Calculated properties

| crystal | space group | functional | result |
|---|---|---|---|
| Rb<sub>5</sub>CrCl<sub>8</sub> | Cmmm, #65 | r2SCAN+U+rVV10 | formation enthalpy -1.98 eV per atom |
| Sc(H2PO4)3 | R3c | r2SCAN | bulk modulus 50.2 GPa |
| V<sub>2</sub>Mn<sub>3</sub>Ge<sub>2</sub> | R3m, #160 | r2SCAN | unscreened plasma energy of the conduction electrons 3.01 eV; energy of the lowest plasmon mode 16.66 eV; solar-weighted absorptance of an optically thick sample 49 %; visible light transmittance of a 10 nm film 20 %; hyperbolic window width 0.00 eV; average imaginary part of the interband relative permittivity (800–2500 nm) 24 |
| Ca<sub>3</sub>Ni<sub>6</sub>PtB<sub>2</sub> | R-3m, #166 | r2SCAN | volume 13.6 A^3/atom |
| BaRh<sub>3</sub>P<sub>2</sub> | C2/m, #12 | r2SCAN | ρλ figure of merit along the worst transport axis 54.9 ×10⁻¹⁶ Ω m² |
| ZrPd<sub>2</sub>Zn | Pmmn, #59 | r2SCAN | formation enthalpy -0.70 eV per atom |
| Hf<sub>2</sub>ZrPd<sub>4</sub>Si<sub>4</sub> | Immm, #71 | r2SCAN | volume 15.9 A^3/atom |
| Ni<sub>3</sub>Cu<sub>4</sub>Zn | C2/m, #12 | r2SCAN | zz component of the Zn electric-field-gradient tensor in its principal axis system -3.05 ×10²¹ V/m²; zinc electric field gradient (EFG) asymmetry parameter 0.01; Zn quadrupolar coupling magnitude 9.01 MHz; Zn NQR frequency ν<sub>NQR</sub> (highest line) 2.70 MHz |
| Ni6ZnGa5 | Cmmm | r2SCAN | average atomic basin volume of nickel from Bader analysis 12.0 Å3; average atomic basin volume of zinc from Bader analysis 11.1 Å3; average atomic basin volume of gallium from Bader analysis 11.8 Å3 |
| FrTlI<sub>2</sub> | R-3m, #166 | r2SCAN shifted to the HSE06 gap + SOC | direct absorption onset at α = 1 μm⁻¹ 3.52 eV; calculated absorption onset energy minus bandgap 0.20 eV; direct absorption onset at α = 10 μm⁻¹ 3.82 eV; 589 nm absorption coefficient due to k-conserving transitions 0.00 per μm; maximum theoretical PV efficiency for a 0.5-micrometer-thick absorber (direct absorption only) 1.2 % |
| YScCTe | P63mc | r2SCAN | hyperbolic window width 0.00 eV; average imaginary part of the interband relative permittivity (800–2500 nm) 5.4 |
| LaRh2SnP | P4/nmm | r2SCAN | density of states at the Fermi level with spin-orbit coupling 0.38 per eV per atom |
| CoRh<sub>2</sub>Pt<sub>3</sub> | P2<sub>1</sub>/m, #11 | r2SCAN | magnitude of the Co spin magnetic moment with spin-orbit coupling 2.30 μ_B; magnitude of the Rh spin magnetic moment with spin-orbit coupling 0.77 μ_B; magnitude of the Pt spin magnetic moment with spin-orbit coupling 0.30 μ_B; net μ<sub>spin</sub> (SOC) 4.53 μB per formula unit |
| Cs<sub>3</sub>ThPu<sub>2</sub>Se<sub>6</sub> | C2/m, #12 | r2SCAN+rVV10 | on-site magnetic moment m_Th 0.06 μ_B; on-site magnetic moment m_Pu 5.13 μ_B |
| Na<sub>4</sub>MnNp<sub>3</sub>N<sub>8</sub> | P-1, #2 | HSE06 | calculated E<sub>g</sub> 1.53 eV |
| Ti2CoIr2AuAl2 | P-4m2 | r2SCAN | imaginary dielectric function ε<sub>2</sub> (interband only) at 0.5 eV 32; imaginary dielectric function ε<sub>2</sub> (interband only) at 0.75 eV 22; imaginary dielectric function ε<sub>2</sub> (interband only) at 1 eV 15; imaginary dielectric function ε<sub>2</sub> (interband only) at 1.25 eV 21; imaginary dielectric function ε<sub>2</sub> (interband only) at 1.5 eV 22; imaginary dielectric function ε<sub>2</sub> (interband only) at 2 eV 16 |
| Ag4SCl2 | P21/m | HSE06 | calculated E<sub>g</sub> 1.62 eV |
| CsRbBeBr<sub>4</sub> | P2<sub>1</sub>/m, #11 | HSE06 | calculated smallest direct gap 5.87 eV; calculated fundamental gap including spin–orbit effects 5.80 eV |
| Ca<sub>2</sub>AgRuO<sub>6</sub> | R3, #146 | r2SCAN | elastic stiffness constant C<sub>11</sub> 197 GPa; elastic stiffness constant C<sub>12</sub> 114 GPa; elastic stiffness constant C<sub>13</sub> 67.9 GPa; elastic stiffness constant C<sub>33</sub> 104 GPa; elastic stiffness constant C<sub>44</sub> 40.8 GPa; elastic stiffness constant C<sub>14</sub> 1.3 GPa |
| Ca<sub>8</sub>Mg | I4/mmm, #139 | r2SCAN | CIE L* 91; a* (CIELAB colour) -2; colour coordinate b* 7; CIELAB chroma C* 7 |
| V<sub>6</sub>O<sub>11</sub>F | C2, #5 | r2SCAN+U | D(E<sub>F</sub>) 0.21 per eV per atom |
| Pd<sub>3</sub>SbAs | C2/m, #12 | r2SCAN | elastic stiffness constant C<sub>44</sub> 31.7 GPa; elastic stiffness constant C<sub>55</sub> 55.6 GPa; elastic stiffness constant C<sub>66</sub> 11.2 GPa; elastic stiffness constant C<sub>15</sub> -0.6 GPa; elastic stiffness constant C<sub>25</sub> 15.9 GPa; elastic stiffness constant C<sub>35</sub> -3.6 GPa |
| Ca<sub>5</sub>V<sub>3</sub>O<sub>12</sub>Cl | P6<sub>3</sub>/m, #176 | r2SCAN | elastic stiffness constant C<sub>11</sub> 108 GPa; elastic stiffness constant C<sub>12</sub> 40.6 GPa; elastic stiffness constant C<sub>13</sub> 56.8 GPa; elastic stiffness constant C<sub>33</sub> 155 GPa; elastic stiffness constant C<sub>44</sub> 34.1 GPa |
| Zr<sub>4</sub>PdPt | P4/mcc, #124 | r2SCAN | average atomic basin volume of zirconium from Bader analysis 18.6 Å3; average atomic basin volume of palladium from Bader analysis 22.7 Å3; average atomic basin volume of platinum from Bader analysis 24.2 Å3 |